We ran r²SCAN on cubic ZnS (F-43m) doped with Br on 1.56% of the S sites (4.0×10²⁰ cm⁻³) (periodic charge-neutral doping, pristine r2SCAN lattice constants, SOC not included) (remark: not checked against measurements) and found that its carrier group velocity at the Fermi surface divided by that of the pristine host band, corrected for the array's zone folding is 0.99, its Bloch character of the unfolded band at the Fermi energy is 98 %, its projection of the band onto Br atoms at the Fermi surface is 1.0 % and its projection of the pristine host band onto the atom the dopant replaces, at the Fermi surface is 0.9 %.
When ABC-type thermal ALD of Ru on Ru(0001) (A = Ru(1,3-butadiene)(PhEt), B = NH3, C = H2) (doses: 10 Pa for 2 s then 100 Pa for 10 s then 100 Pa for 10 s, with 5 s purges, PhEt: ethylbenzene) is calculated with a mean-field microkinetic model on RPBE//rev-vdW-DF2 (worse than guessing on published processes) (remark: this model missed its lab check; the precursor already loosens a ligand as it lands; the model has no sink for the precursor's carbon, so any that stays limits growth; no growth of Ru, with solid C favoured; that may be false, as this functional puts deposition too far uphill), the net number of Ru atoms deposited per unit area per cycle at 300 °C is 0.099 atoms/nm² and the net number of Ru atoms deposited per unit area per cycle at 400 °C is 0.094 atoms/nm².
We ran GGA-PBEsol on La_Hf at the (011) twin boundary in monoclinic HfO2 (in charge state -1, with 1.13 nm² of boundary area per solute atom) (remark: not checked against measurements; no finite-size charge correction; the two grains differ in potential) and found that its energy of the solute at its most stable segregation site minus that on a substitutional site in bulk HfO2 is -1.39 eV.
When an O atom (bonded to 3 Ga; 3.50 Å from the defect) at an O vacancy (charge +2; the missing O was bonded to 2 In and 2 Ga; nearest metals Ga at 1.7 Å, Ga at 2.2 Å, In at 2.5 Å, In at 2.9 Å and Ga at 3.1 Å) in amorphous indium gallium oxide with an atomic In:Ga ratio of 1:5 is calculated with r²SCAN (remark: not checked against measurements; a learned potential made the glass; includes a lasting rearrangement of the glass; without the cell's charged background, about 0.2 eV higher per unit of positive charge; with the core hole its sign may differ), the initial-state oxygen 1s core-electron binding energy minus its mean value in the film without defects is 0.72 eV and the initial-state O 1s core-level shift (CLS) from the same atom's binding energy in the pristine structure is 0.54 eV.
We ran r²SCAN on an extra Ni atom in amorphous InGaZnO4 (charge +2, Fermi level at mid-gap, mean over cells' lowest sites) (remark: not checked against measurements; a learned potential made the glass) and found that its E_sol vs. bulk Ni is -1.59 eV and its dissolution energy with respect to a free Ni atom is -6.18 eV.
When the H2O/2OH defect from one additional water molecule in amorphous In-Ga-Zn-O (cation composition 1:1:4) (mean over sites next to voids) is calculated with r²SCAN (remark: a learned potential made the glass; not checked against measurements, and a related check on crystals missed), the energy of two hydroxyls relative to the intact molecule is -0.52 eV.
We ran transition-state theory on r2SCAN+rVV10 on the etch step ClF(g) → Cl (on the site's own Si) + F (on the site's own Si), with the surface's Si-Si (the named bond) and Si-F parted, and Si-F formed (the first reaction of ClF near the Si-Si back bond of (*Si)3SiF) on Si(111), with one F on each top Si atom (1.15 nm² cell) (remark: this method missed its lab check on barriers; another bond may react more easily) and found that its base-10 logarithm of the forward rate per unoccupied site in s⁻¹, from the gas at 1 Torr, 25 °C is -2.3, its base-10 logarithm of the forward rate per unoccupied site in s⁻¹, from the gas at 1 Torr, 250 °C is 0.0, its base-10 logarithm of the forward rate per unoccupied site in s⁻¹, from the gas at 1 Torr, 600 °C is 1.4, its common logarithm of the elementary-step rate constant in s⁻¹ at 25 °C, referenced to the adsorbed state is 5.5 and its common logarithm of the elementary-step rate constant in s⁻¹ at 250 °C, referenced to the adsorbed state is 8.7.
We ran HSE on interstitial Ta in Al7BN8 [Cm] (an ordered alloy) (remark: a lower state may be missing; spin-orbit coupling matters here, and is left out; less sure for a partly filled d or f shell; a charge may not be stable; the carriers may be the host's own; the host's gap may be too narrow; this method missed its lab check) and found that its ε(-2/-1) − Ev is 4.95 eV and its Ec − ε(-2/-1) is 0.09 eV.
We ran r2SCAN+rVV10 on the isolated Ag adatom on Cu(111) at an A step (square microfacet) and found that its adatom energy at the step bottom relative to the terrace is -0.505 eV.
When the point defect Ru(i) in alpha-alumina (charge 0, spin 1, about S6 symmetry, nucleus: O with 4 Al at 1.86 to 2.13 Å and 1 Ru at 2.22 Å, 2.22 Å from the atom with the most spin, mean of 6 alike) is calculated with DD-PBE0 on HSE06 geometries (remark: the ground state is unsure), the Fermi contact hyperfine coupling a_iso of ¹⁷O is -35.7 MHz, the ¹⁷O dipolar hyperfine coupling T (A∥ = a_iso + 2T) is -5.69 MHz, the electric quadrupole interaction constant eQV_zz/h of O-17 is -1.46 MHz and the local spin population from Voronoi analysis is 0.065 electrons.
We ran detailed balance with unit sticking on rev-vdW-DF2 on the HCHO adsorbate on an ε-TaN(10-11) slab with N termination (remark: this method missed its lab check on binding energies) and found that its log10(kd/s⁻¹) for desorption at 200 °C is -15.8, its log10(kd/s⁻¹) for desorption at 300 °C is -10.1 and its log10(kd/s⁻¹) for desorption at 400 °C is -6.0.
We ran rev-vdW-DF2 on ring-opening reaction of cyclo[C(CH2CH3)(O)CHCCCH]* to adsorbed CH3CH2C(O)CHCCCH over Ir(100) (remark: not checked against measurements) and found that its reaction energy E_rxn, non-interacting separate adsorbates is -0.41 eV.